According to DD-PBE0 on HSE06 geometries, substitutional Pd on the Ga site in wurtzite GaN (#186) (charge 0, spin 3/2, about C3v symmetry, nucleus: Ga with 4 N at 1.95 to 1.96 Å, 5.18 Å from the atom with the most spin) has a CQ(⁶⁹Ga) of 3.40 MHz and a net unpaired spin inside the atomic Voronoi polyhedron of 0.001 electrons.